Computed values

According to SevenNet-0 (machine-learned potential), Be3 Hg1 S2 Se2 [No. 156] has a C$_{44}$ of 24.62 GPa, a Poisson's ratio (Hill) of 0.297, a polycrystalline longitudinal sound velocity of 4.425 km/s, a polycrystalline transverse sound velocity of 2.376 km/s and a Θ$_{D}$ (elastic) of 297.2 K.
According to LDA, Cd1 Hg2 Te3 [No. 44] ((001) in-plane biaxial strain of -1.2%) has a ΔE vs. the undeformed cell of 1.266 meV/atom and an average in-plane stress (tensile positive) of -0.510 GPa.